According to revM06, CsRb₄CuSb₂ (R-3m) (remark: doubtful: it includes the strain energy of another functional's geometry) has an energy of mixing from Cs5CuSb2 and Rb5CuSb2 in the R-3m structure of -11.21 meV/atom.